According to PBEsol, a neutral oxygen monovacancy (site 2 of 4) in Ba4Nb3O10 (I4/mmm, no. 139) (34 atoms per supercell) has a DOS within ~0.4 eV of EF of 0.320 states/eV per atom. According to r2SCAN, La substituting for Ta in M-type GdTaO4 (C2/c) (1 in 4) has a substitution energy E_sub of 4.34 eV. According to HSE06, lithium at the zinc position (8-fold site) in Ca3Zn4 (C2/m, no. 12) (substitution level 1/20) has a DOS within ~0.4 eV of EF of 0.569 states/eV per atom. At the HSE06 level, a thin (010)-oriented layer of BeS2Zn (approximately 7 Å thick, {110} in cubic notation, with selenium replacing the outermost sulfur) shows an ionization potential of 6.62 eV. According to LDA, the (100) surface of Sn7Y3 (Cmmm, no. 65) (8.7 Å thick layer) has an electron work function of 4.15 eV. According to HSE06, the (110) surface of Cs2F6RbSc (Fm-3m, no. 225) (9.9 Å thick layer) has a calculated min. direct gap of 7.121 eV. According to TM, the (11-20) surface of HgP2 (P63/mmc, no. 194) (9.9 Å thick layer) has an electron work function of 4.94 eV. According to r2SCAN, FeCoNiAu3 (Pm) has a net spin moment of 0.96 Bohr magnetons per atom. According to r2SCAN, aluminum at the zinc position in Ga3VZn3 (R-3m, no. 166) (substitution level 1/12) has a lattice constant a of 5.296 angstrom, a lattice constant c of 13.47 angstrom, a mean dopant–neighbour distance over the 10 closest atoms of 2.701 angstrom and a ΔV_atom/V_atom of 0.230 %. According to r²SCAN+rVV10, Co4Hf5Pd (P4/mmm, no. 123) has a net spin moment of 0.39 Bohr magnetons per atom. According to r2SCAN, a neutral He interstitial in Rb2ReCl6 (Fm-3m) (36-atom cell) (remark: not the ground state) has a maximum change in position of a host atom of 0.013 angstrom. At the r2SCAN level, the (010) surface of I5Li2Rb3 (Immm, no. 71) (9.1 Å thick layer) (remark: doubtful: the cells may differ in a second way, such as a distortion that only some of them made, so their differences needn't come from the stated change) shows a surface energy of 0.12 J/m². According to r2SCAN, the (100) surface of RuIr4 (I4/m) (12.1 Å film) has an average nearest-neighbor distance of 2.642 angstrom, a geometric slab thickness excluding atomic radii of 11.18 angstrom and a smallest interatomic separation of 2.597 angstrom. According to rVV10, an ultrathin sheet of Hf4STe9Zr (Cm, no. 8) (1-layer) has an enthalpy of formation of -0.75 eV per atom. At the PBEsol level, tantalum on a lattice site (16-fold site) in Nb (columbium) (P63/mmc, no. 194) (substitution level 1/36) shows a DOS within ~0.4 eV of EF of 0.843 states/eV per atom. At the r2SCAN level, a neutral Si vacancy (8-fold site) in Ru4Ge3Si3 (C2) (40-atom cell) shows a mean radial shift ⟨Δr⟩ of the defect's first neighbours (negative if inward) of 0.061 angstrom and a maximum change in position of a host atom of 0.702 angstrom.